Computed values

crystal & space group & functional & remark & ΔH_mix relative to TiGeO4 (P21/c) and HfGeO4 (P21/c) [meV atom⁻¹] \\
\hline
HfTiGe2O8 & P-1 & LDA & doubtful: it includes the strain energy of another functional's geometry & 7.305 \\